Simulation summary

## Pd$_6$Au$_4$MgAl intermetallic (Amm2)
DFT-r2SCAN results
ρ: 12.97 g/cm^3
average distance from each atom to its closest neighbor: 2.683 Å
cell parameter a: 7.181 Å
b: 4.189 Å
lattice constant c: 12.58 Å
mean Al–neighbor distance (12 nearest neighbors): 2.765 Å

## AuAg2GeSe4 (I-4)
DFT-PBEsol results
D(E) averaged from about 0.4 eV below to about 0.4 eV above E$_F$: 0.474 states/eV per atom

## yttrium tantalum nitride (YTa$_2$N$_4$) (Cmcm)
OFR2 results
D(E) averaged from about 0.4 eV below to about 0.4 eV above E$_F$: 0.164 states/eV per atom

## Rh$_2$Pt intermetallic (Pnma), (1 0 0) surface plane, film 10.8 angstroms in thickness
DFT-PBEsol results
D(E) averaged from about 0.2 eV below to about 0.2 eV above E$_F$: 1.733 states/eV per atom

## Be$_{12}$Mo intermetallic (I4/mmm), neutral molybdenum on the beryllium site (Mo$_\text{Be}$) (12-fold site), 52-site supercell, μ_Mo at the Mo-rich limit
SevenNet-0 (machine-learned potential) results
formation enthalpy: 0.43 eV

## lanthanum oxide (LaO$_2$) (Amm2)
DFT-PBEsol results
E$_f$: -2.90 eV per atom

## PdCuZnAl (P4mm), Ga substituting for Zn, 1 in 8
DFT-PBEsol results
ΔE$_{sub}$: -0.03 eV

## hafnium cobalt silicide (HfCoSi$_3$) (Cmmm), (1 0 0) surface plane, film 7.6 angstroms in thickness
DFT-HSE06 results
remark: doubtful: it includes the strain energy of another functional's geometry
E$_{surf}$: 2.06 J/m^2

## cubic Hf$_3$N$_4$, lanthanum replacing hafnium (La$_\text{Hf}$), 1/12 substitution
DFT-r2SCAN results
cell parameter a: 6.805 Å
average bond length at the dopant site (8 nearest neighbors): 2.491 Å
relative change in mean atomic volume: 4.476 %

## barium tungsten oxide (BaWO$_4$) (P2$_1$/m), (0 0 1) surface plane, film 14.6 angstroms in thickness
DFT-HSE06 results
computed minimum direct band gap: 4.097 eV

## scandium gallium aluminum nitride (ScGaAl$_6$N$_8$) (Pm), neutral nitrogen monovacancy (V$_\text{N}$) (site 2 of 8), 32-site supercell, all Δμ = 0 relative to the elemental phases
DFT-PBEsol results
remark: doubtful
formation enthalpy: 3.68 eV

## cobalt aluminum silicide (CoAlSi) (F$\bar{4}$3m), gallium replacing cobalt (Ga$_\text{Co}$), 1/8 substitution
DFT-PBEsol results
D(E) averaged from about 0.4 eV below to about 0.4 eV above E$_F$: 0.540 states/eV per atom

## K5AuCl4 (C2/m), (010) surface, 8.9 Å film
HISS+SOC results
computed minimum direct band gap: 3.881 eV

## K$_3$BP$_2$ (C2/c), antimony replacing phosphorus (Sb$_\text{P}$), 1/8 substitution
vdW-DF2 results
computed widest gap in the density of states around E$_F$: 1.442 eV
computed highest occupied to lowest unoccupied eigenvalue gap: 1.442 eV

## Ga$_8$Se$_5$S$_3$ (P3m1), neutral selenium monovacancy (V$_\text{Se}$) (site 2 of 5), 48-site supercell, all Δμ = 0 relative to the elemental phases
DFT (LDA) results
remark: doubtful: it includes the strain energy of another functional's geometry
formation enthalpy: 2.71 eV

## KCuTe (P-6m2), (11-20) surface, 19.7 Å film
DFT-r2SCAN results
E$_{vac}$ − E$_{VBM}$: 3.62 eV

## Nb (1 1 1) surface (Fd$\bar{3}$m), film 15.4 angstroms in thickness
DFT-HSE06 results
remark: doubtful: it includes the strain energy of another functional's geometry
E$_{surf}$: 2.58 J/m^2
measured: Nb (Im-3m): mean surface energy = 2.1 J/m² (high temperature, printed temperature unit doubtful)

## strontium antimonide (SrSb$_2$) (P2$_1$/m), (1 1 0) surface plane, film 9.5 angstroms in thickness
DFT-PBEsol results
WF: 4.15 eV

## Pt$_4$Ag intermetallic (R$\bar{3}$m), neutral silver monovacancy (V$_\text{Ag}$), 35-site supercell, μ_Ag at the Ag-rich limit
DFT-r2SCAN results
formation enthalpy: 0.89 eV

## Ti$_4$C$_2$AsSe (P$\bar{6}$m2), neutral titanium monovacancy (V$_\text{Ti}$) (site 2 of 2), 32 atoms per supercell
optB88-vdW results
D(E) averaged from about 0.4 eV below to about 0.4 eV above E$_F$: 0.500 states/eV per atom

## NbAsTe (C2/m), tungsten replacing niobium (W$_\text{Nb}$), 1/10 substitution
DFT-HSE06 results
ΔE$_{sub}$: 2.27 eV

## Sc5Rh6Ga (Immm)
DFT-PBEsol results
V/N: 15.6 Å3/atom

## GdRu$_4$Sn$_6$ intermetallic (I$\bar{4}$2m), (0 0 1) surface plane, film 9.8 angstroms in thickness
DFT-r2SCAN results
WF: 4.77 eV

## Hf$_2$Pt$_3$Pd$_3$ intermetallic (P6$_3$/mmc), neutral hafnium monovacancy (V$_\text{Hf}$) (site 1 of 2), 32-site supercell, all Δμ = 0 relative to the elemental phases
DFT-PBEsol results
formation enthalpy: 6.52 eV

## Co3TlInO8 (Cm)
DFT-r2SCAN results
polycrystalline Poisson's ratio ν (Hill average): 0.361
longitudinal wave speed c$_L$ in a polycrystal: 5.822 km/s
speed of sound (shear waves, polycrystal): 2.713 km/s
θ$_D$ from elastic constants: 413.2 K

## yttrium tungsten nitride (YWN$_2$) (Pnma), (0 0 1) surface plane, film 10.4 angstroms in thickness
BEEF-vdW results
WF: 4.50 eV

## Cu2O (Pn-3m), Be substituting for Cu, 12.5% Be
OFR2 results
computed highest occupied to lowest unoccupied eigenvalue gap: 0.000 eV

## Mg$_9$In$_2$Al intermetallic (P4/mmm), calcium replacing magnesium (Ca$_\text{Mg}$) (site 1 of 4), 1/36 substitution
SOGGA results
ΔE$_{sub}$: -0.09 eV

## magnesium lanthanum cobalt carbide (MgLa$_2$CoC) (P4/mmm), aluminum replacing cobalt (Al$_\text{Co}$), 1/6 substitution
MACE-MPA-0 (machine-learned potential) results
ΔE$_{sub}$: 0.05 eV

## NiRe2O8 (P-3m1), Tc substituting for Re, 1 in 6
r2SCAN+rVV10 results
cell parameter a: 5.636 Å
lattice constant c: 5.973 Å
average bond length at the dopant site (4 nearest neighbors): 1.713 Å
relative change in mean atomic volume: -0.334 %

## Lu$_2$Cu$_2$SrPbSe$_6$ (Amm2)
DFT (LDA) results
remark: doubtful: it includes the strain energy of another functional's geometry
E$_f$: -1.26 eV per atom

## Ga$_2$SbAs (Cmmm)
DFT-HSE06 results
computed band gap: 0.71 eV
measured: GaAs0.5Sb0.5 (alloy, F-43m): band gap = 0.81 eV